First-principles data

Calculations on monoclinic KLiInBr3 (P21/m, #11) with r2SCAN+rVV10 yield an avg. Bader charge (K) of 0.84 e, an avg. Bader charge (Li) of 0.89 e, an avg. Bader charge (In) of 0.70 e and an avg. Bader charge (Br) of -0.81 e.
Calculations on the 119Sn Mössbauer spectrum of YCuSn (P63/mmc) with r2SCAN yield a δ(Sn) relative to CaSnO3 or SnO2 of 1.63 mm/s, an electric quadrupole splitting at the tin nucleus of -0.25 mm/s, a tin electric field gradient (Vzz) of 3.02 ×10²¹ V/m² and an asymmetry parameter η of the Sn EFG tensor of 0.00.